## TiVO4 (100) surface (Cmmm, No. 65), 9.7 Å film
PBE results
remark: doubtful: it includes the strain energy of another functional's geometry
surface energy σ: 0.6 J m⁻²